PBEsol+D3(BJ) predicts that a bismuth-on-aluminum substitution in cubic aluminium antimonide [F-43m, cubic] (1 in 27) (remark: doubtful: it includes the strain energy of another functional's geometry) has a ΔE_sub of 1.39 eV.

HSE06+D3(BJ) gives Sb substituting for Te in TeSe2 [C2] (1 in 8) a ΔE_sub of -0.15 eV.

PBEsol gives a cadmium-on-gallium substitution in tetragonal Sn2GaSb [I-42d, tetragonal] (1 in 8) a ΔE_sub of 0.58 eV.

HSE06+D3(BJ) gives a tungsten-on-tantalum substitution in tetragonal TaHfSe [P4/nmm, tetragonal] (1 in 8) a ΔE_sub of 0.32 eV.

MACE-MPA-0 (machine-learned potential) gives Sn substituting for V in Cs2AgVS4 [Fddd] (1 in 4) a ΔE_sub of 2.53 eV.

r2SCAN+rVV10 predicts that a zinc-on-copper substitution (9-fold site) in trigonal Sn2Cu4Sc3 [P31m, trigonal] (1 in 12) has a ΔE_sub of -0.40 eV.

r2SCAN+rVV10 predicts that an antimony-on-molybdenum substitution in orthorhombic molybdenum diphosphide [Cmc21, orthorhombic] (1 in 12) has a ΔE_sub of 5.27 eV.

MACE-MPA-0 (machine-learned potential) gives a germanium-on-aluminum substitution (13-fold site) in tetragonal Al4CuCo3 [P4/mmm, tetragonal] (1 in 16) a ΔE_sub of 1.06 eV.

HSE06 gives a tantalum-on-niobium substitution in tetragonal ordered NbGa1.5Al1.5 [P-4m2, tetragonal] (1 in 8) (remark: doubtful: it includes the strain energy of another functional's geometry) a ΔE_sub of 0.56 eV.

PBEsol predicts that Sn substituting for Al in a sheet of AlCl3 (1 in 8) has a ΔE_sub of 3.07 eV.

PBEsol predicts that a nitrogen-on-sulfur substitution (next to 1 Cd and 3 Mg) in monoclinic ordered Mg0.4Cd0.6S0.6Se0.4 [Cm, monoclinic] (1 in 9) has a ΔE_sub of 3.57 eV.

LDA gives a gallium-on-aluminum substitution (site 1 of 2) in monoclinic Al2In5Sb7 [Cm, monoclinic] (1 in 6) (remark: doubtful: it includes the strain energy of another functional's geometry) a ΔE_sub of 0.13 eV.

r2SCAN+rVV10 gives a strontium-on-potassium substitution (site 1 of 2) in rhombohedral LaK3Br6 [R-3, rhombohedral] (1 in 12) a ΔE_sub of 0.73 eV.

rev-vdW-DF2 predicts that a tin-on-indium substitution (site 4 of 4) in tetragonal In7As5Sb2 [I-4m2, tetragonal] (1 in 14) (remark: doubtful: it includes the strain energy of another functional's geometry) has a ΔE_sub of 0.63 eV.

HSE06+D3(BJ) predicts that an iodine-on-selenium substitution in 1T-hafnium(IV) selenide (1 in 18) (remark: doubtful: it includes the strain energy of another functional's geometry) has a ΔE_sub of 0.58 eV.

r²SCAN predicts that an arsenic-on-selenium substitution (site 3 of 3) in trigonal ordered Mg0.25Cd0.75Se0.75Te0.25 [P3m1, trigonal] (1 in 12) has a ΔE_sub of 2.06 eV.